Calculated properties

- CuAgB2S4 (space group I-4), -1.2% biaxial strain in the (100) plane: r²SCAN (remark: without LO-TO splitting) highest zone-center phonon 660 cm⁻¹